Computed values

Formula, Space group, Case, Method, Remark, Result, expt.
Ni3Co, P63/mmc, -2.4% biaxial strain in the (0001) plane, HISS, "doubtful: the run may have ended in a false, metastable or unconverged electronic or spin state", net magnetic moment 1.1 μB/atom, "unstrained Co0.25Ni0.75 (alloy, fcc, Fm-3m): saturation moment per atom = 0.876 μB (298 K)"
CrWNi10, Cm, -, mBEEF, doubtful, net magnetic moment 0.6 μB/atom, -
NiCu6Zn, P4/mmm, -0.75% biaxial strain in the (001) plane, SevenNet-0 (machine-learned potential), -, volume 12 Å³/atom, -
K2MgCl2I2, I4/mmm, external pressure of 2 GPa, QSGW, -, calculated band gap 7.1 eV, -
Hf2Ni3CuAl2, P3m1, -, r²SCAN, -, formation energy -0.6 eV/atom, -
TaPt3, Pm-3m, -, r²SCAN, -, density 20.26 g/cm³; mean distance to the nearest neighbour 2.811 Å; lattice constant a 3.975 Å; mean distance from the Pt site to its 12 nearest neighbours 2.811 Å, -
CaFeRhP2, C2, -, GGA-PBEsol, doubtful: it relaxed to a cell whose proportions differ from the given one's by over 8%, calculated band gap 0.0 eV, -
SnGeBi4Se8, R3m, -, r²SCAN, -, mean electron effective mass 0.37 m_e, -
ZnPbTeO6, P312, -, GGA-PBEsol, -, volume 12 Å³/atom, -
La3In4Ge2, C2/m, -, HSE06, -, volume 28 Å³/atom, -
LiSr2AuO4, P4/mmm, (001) plane strained biaxially by -1%, mBJ, -, calculated smallest direct gap 2.726 eV, -
Mg3Lu4Al, P4/mmm, (001) plane strained biaxially by +2.4%, HSE06, -, "density of states within about 0.2 eV of the Fermi level 0.572 states/eV per atom; energy relative to the unstrained cell 5.741 meV/atom; mean in-plane stress, positive in tension 1.557 GPa", -
LaPtPdIn2, P4/nmm, -, PBEsol+DMFT, -, largest lasting moment of a d shell in the paramagnet 0.014 μB; largest instantaneous moment of a d shell 0.679 μB; mass enhancement of the quasiparticles 1.006, -
Y3Lu3Ta2O14, C2, +2.4% shear strain between [010] and [001], r²SCAN+rVV10, -, mean electron effective mass 1.18 m_e, -
SrAl6, P4/mmm, -, rMS-RPBEl, -, volume 22 Å³/atom, -
CaPt2ZnGe, P4/nmm, fixed CaPt2ZnSi cell, GGA-PBEsol, -, density of states within about 0.2 eV of the Fermi level 0.485 states/eV per atom; elastic constant C11 149.5 GPa; elastic constant C12 96.86 GPa; elastic constant C13 141.1 GPa; elastic constant C33 218.2 GPa; elastic constant C44 39.01 GPa, -